[SevenNet-0 (machine-learned potential)] Hf6C2B (P-31c): bulk elastic modulus = 132 GPa
[MACE-MPA-0 (machine-learned potential)] magnesium scandium hafnium oxide (MgSc2HfO6) (R3): bulk elastic modulus = 154 GPa
[DFT (PBEsol)] Mg2Pd intermetallic (Fm-3m): bulk elastic modulus = 62 GPa
[r2SCAN meta-GGA] HfZr2Cu (P4/mmm): bulk elastic modulus = 111 GPa
[r2SCAN meta-GGA] CdAlAsTe (R3m): bulk elastic modulus = 55 GPa
[SevenNet-0 (machine-learned potential)] NbIr2Co (P4/mmm): bulk elastic modulus = 273 GPa
[DFT (PBEsol)] Hf6HgBi2 (P-62m): bulk elastic modulus = 119 GPa
[DFT (PBEsol)] SrAg2Sn3 intermetallic (P6/mmm): bulk elastic modulus = 56 GPa